Calculated properties

When an unsupported 6-cation-layer Hf₀.₅Zr₀.₅O₂ (010) slab cleaved from the antipolar Pbca phase (orientation given in the axes of a 10.0 × 5.2 × 5.1 Å cell, Hf planes alternating with Zr planes, 2 HF per surface, in-plane cell area 51 Å²) is calculated with r2SCAN+rVV10 (remark: not checked against measurements; sensitive to the arrangement of H), the average bond length of 2-fold coordinated F at the surface with the lower vacuum level is 2.13 angstrom, the average Bader charge of 2-fold cation-coordinated fluorine at the lower-vacuum-level surface is -0.76 e, the average bond length of 2-fold coordinated O at the surface with the lower vacuum level is 1.98 angstrom, the average Bader charge of 2-fold cation-coordinated oxygen at the lower-vacuum-level surface is -1.26 e, the average bond length of 3-fold coordinated O at the surface with the lower vacuum level is 2.11 angstrom and the average Bader charge of 3-fold cation-coordinated oxygen at the lower-vacuum-level surface is -1.33 e.